β-Si3N4, complex of Ge replacing Si and a H interstitial (Ge_Si–H_i), total magnetic moment 0 μB for q = +1 and 1 μB for q = 0 | HISS (remark: it has rearranged away from the named sites; one charge is never the lowest (negative U); one vibration describes it poorly; such barriers missed their lab check, and real ones can be far lower) | classical hole capture barrier at charge 0 from the configuration coordinate diagram 0.52 eV
wurtzite ZnO, O self-interstitial (O_i), total magnetic moment 1 μB for q = +1 and 0 μB for q = 0 | DFT-r2SCAN (remark: one charge would lose its carrier to a band; from an extrapolated curve; such barriers missed their lab check, and real ones can be far lower) | electron capture barrier E_b (classical, CCD, initial charge state q = +1) 0.08 eV | Marcus electron-capture barrier, q = +1 0.19 eV | classical hole capture barrier at charge 0 from the configuration coordinate diagram 0.22 eV | non-radiative hole-capture barrier by Marcus theory, starting from charge state 0 0.25 eV
w-AlN, complex of B replacing Al and a H interstitial (B_Al–H_i), overall spin moment 1 μB when the defect charge is 0, 0 μB when it is -1, metastable arrangement when it is -1 | HISS (remark: one charge is never the lowest (negative U); such barriers missed their lab check, and real ones can be far lower) | electron capture barrier E_b (classical, CCD, initial charge state q = 0) 0.00 eV | Marcus electron-capture barrier, q = 0 0.01 eV
α-Al2O3 (R-3c), C on O's site next to a vacancy of O, net spin 0 μB at charge 0 and 1 μB at charge -1 | DD-r²SCAN (remark: a lower electronic state was found; such barriers missed their lab check, and real ones can be far lower) | electron capture barrier E_b (classical, CCD, initial charge state q = 0) 1.19 eV | Marcus electron-capture barrier, q = 0 1.15 eV
rutile SnO2 (P42/mnm), Tc on Sn's site, net spin 2 μB at charge +1 and 3 μB at charge 0 | HISS (remark: from an extrapolated curve; such barriers missed their lab check, and real ones can be far lower) | classical hole capture barrier at charge 0 from the configuration coordinate diagram 0.18 eV
monoclinic ZrO2 (P2_1/c), N replacing O (N_O), O site with 3 Zr ligands, mean bond length 2.09 Å, net spin moment 0 μB when the charge is +5 and 1 μB when it is +4 | DFT-HSE06 (remark: it has rearranged away from the named sites; the host also self-traps holes; such barriers missed their lab check, and real ones can be far lower) | classical hole capture barrier at charge +4 from the configuration coordinate diagram 0.05 eV | non-radiative hole-capture barrier by Marcus theory, starting from charge state +4 0.05 eV
baddeleyite-type HfO2, complex of Mg replacing Hf and a H interstitial (Mg_Hf–H_i), total magnetic moment 0 μB for q = +1 and 1 μB for q = 0 | DFT-r2SCAN (remark: one charge is never the lowest (negative U); one vibration describes it poorly; from an extrapolated curve; such barriers missed their lab check, and real ones can be far lower) | electron capture barrier E_b (classical, CCD, initial charge state q = +1) 0.01 eV | Marcus electron-capture barrier, q = +1 0.07 eV
InGaZnO4 (P2/m), complex of Al replacing Ga and the O self-interstitial (Al_Ga–O_i), cation-ordered structure, total magnetic moment 1 μB for q = +1 and 0 μB for q = 0 | HISS (remark: such barriers missed their lab check, and real ones can be far lower) | electron capture barrier E_b (classical, CCD, initial charge state q = +1) 0.20 eV | Marcus electron-capture barrier, q = +1 0.27 eV | classical hole capture barrier at charge 0 from the configuration coordinate diagram 0.01 eV | non-radiative hole-capture barrier by Marcus theory, starting from charge state 0 0.02 eV
zincblende GaAs (F-43m), Os replacing Ga (Os_Ga), total magnetic moment 0 μB for q = +1 and 1 μB for q = 0 | DFT-HSE06 (remark: from an extrapolated curve; such barriers missed their lab check, and real ones can be far lower) | electron capture barrier E_b (classical, CCD, initial charge state q = +1) 0.31 eV
rutile TiO2, Pd replacing Ti (Pd_Ti), total magnetic moment 0 μB for q = 0 and 1 μB for q = -1 | DFT-r2SCAN (remark: depends on the cell's size; the host also self-traps holes; such barriers missed their lab check, and real ones can be far lower) | classical hole capture barrier at charge -1 from the configuration coordinate diagram 0.08 eV | non-radiative hole-capture barrier by Marcus theory, starting from charge state -1 0.10 eV
bixbyite In2O3, Mn replacing In (Mn_In), In site with O coordination number 6 and average bond distance 2.19 Å, supercell moment 3 μB for charge +1, 4 μB for charge 0, metastable atomic arrangement for charge +1 | HISS (remark: the host also self-traps holes; such barriers missed their lab check, and real ones can be far lower) | classical hole capture barrier at charge 0 from the configuration coordinate diagram 0.03 eV | non-radiative hole-capture barrier by Marcus theory, starting from charge state 0 0.00 eV
3C-SiC, C self-interstitial (C_i), total magnetic moment 0 μB for q = +2 and 1 μB for q = +1 | DFT-r2SCAN (remark: the carrier changes its orbital on the way; from an extrapolated curve; such barriers missed their lab check, and real ones can be far lower) | electron capture barrier E_b (classical, CCD, initial charge state q = +2) 0.12 eV
α-quartz SiO2 (P3_221), complex of F replacing O and Mg replacing Si (F_O–Mg_Si), total magnetic moment 1 μB for q = 0 and 0 μB for q = -1 | DD-r²SCAN (remark: from an extrapolated curve; such barriers missed their lab check, and real ones can be far lower) | classical hole capture barrier at charge -1 from the configuration coordinate diagram 0.93 eV
bixbyite Y2O3, Zn replacing Y (Zn_Y), Y site with O coordination number 6 and average bond distance 2.28 Å, supercell moment 3 μB for charge +2, 2 μB for charge +1, metastable atomic arrangement for charge +1 | DD-r²SCAN (remark: the same atoms are lower as another defect; the spin is unsure; the carrier changes its orbital on the way; the host also self-traps holes; from an extrapolated curve; such barriers missed their lab check, and real ones can be far lower) | classical hole capture barrier at charge +1 from the configuration coordinate diagram 0.00 eV
beta-Ga2O3 (C2/m), Re on Ga's site, on the Ga site with 6 O neighbours at a mean 2.00 Å, net spin 1 μB at charge +3 and 2 μB at charge +2 | DFT-r2SCAN (remark: the host also self-traps holes; such barriers missed their lab check, and real ones can be far lower) | classical hole capture barrier at charge +2 from the configuration coordinate diagram 0.04 eV | non-radiative hole-capture barrier by Marcus theory, starting from charge state +2 0.04 eV
hexagonal GaN, complex of Cd replacing Ga and a Ga vacancy (Cd_Ga–V_Ga), total magnetic moment 2 μB for q = +2 and 1 μB for q = +1 | DFT-r2SCAN (remark: the same atoms are lower as another defect; one charge would lose its carrier to a band; such barriers missed their lab check, and real ones can be far lower) | classical hole capture barrier at charge +1 from the configuration coordinate diagram 0.13 eV
c-Si, complex of substitutional Ge and substitutional Pt (Ge_Si–Pt_Si), total magnetic moment 1 μB for q = +1 and 0 μB for q = 0 | HISS (remark: the spin is unsure; the pair isn't bound at some charges; the carrier changes its orbital on the way; from an extrapolated curve; such barriers missed their lab check, and real ones can be far lower) | classical hole capture barrier at charge 0 from the configuration coordinate diagram 0.21 eV
ordered Hf0.5Zr0.5O2 (Pc), N interstitial (N_i), total magnetic moment 1 μB for q = -2 and 0 μB for q = -3 | DFT-r2SCAN (remark: one charge is never the lowest (negative U); the same atoms are lower as another defect; the host also self-traps holes; such barriers missed their lab check, and real ones can be far lower) | classical hole capture barrier at charge -3 from the configuration coordinate diagram 0.17 eV | non-radiative hole-capture barrier by Marcus theory, starting from charge state -3 0.07 eV
MgO (Fm-3m), Ag on Mg's site, net spin 2 μB at charge +1 and 1 μB at charge 0 | DFT-HSE06 (remark: such barriers missed their lab check, and real ones can be far lower) | classical hole capture barrier at charge 0 from the configuration coordinate diagram 0.09 eV | non-radiative hole-capture barrier by Marcus theory, starting from charge state 0 0.06 eV
hexagonal La2O3 (P-3m1), Sb on La's site, net spin 1 μB at charge -1 and 0 μB at charge -2, in a metastable form at charge -2 | DFT-HSE06 (remark: one charge is never the lowest (negative U); the host also self-traps holes; from an extrapolated curve; such barriers missed their lab check, and real ones can be far lower) | classical hole capture barrier at charge -2 from the configuration coordinate diagram 2.34 eV
Cu2O (Pn-3m), Cl on O's site, net spin 1 μB at charge 0 and 0 μB at charge -1, in a metastable form at charge -1 | DD-r²SCAN (remark: it has rearranged away from the named sites; one charge is never the lowest (negative U); such barriers missed their lab check, and real ones can be far lower) | electron capture barrier E_b (classical, CCD, initial charge state q = 0) 0.63 eV | Marcus electron-capture barrier, q = 0 0.20 eV | non-radiative hole-capture barrier by Marcus theory, starting from charge state -1 1.37 eV